DFT results

## Mg5Y in P4/mmm
r2SCAN+SOC results
heat of formation: -0.05 eV/atom

## Sc2HfCu in P4/mmm
RPA@r2SCAN results
remark: doubtful: it includes the strain energy of another functional's geometry
heat of formation: -0.09 eV/atom

## Sc2Pd3In2 in R-3m
optB88-vdW results
remark: doubtful: it includes the strain energy of another functional's geometry
heat of formation: -0.73 eV/atom

## RbLi2Sb in R-3m
RPA@r2SCAN results
heat of formation: -0.68 eV/atom

## Al3GaS4Se2 in Cm
PBEsol results
heat of formation: -0.90 eV/atom

## In7P4Sb3 in R3m
r2SCAN+D3(BJ)-ATM+SOC results
remark: doubtful: it includes the strain energy of another functional's geometry
heat of formation: -0.24 eV/atom

## LiSnAs in P3m1
rev-vdW-DF2 results
heat of formation: -0.33 eV/atom

## BaCaOSe in P63mc
PBEsol results
heat of formation: -2.31 eV/atom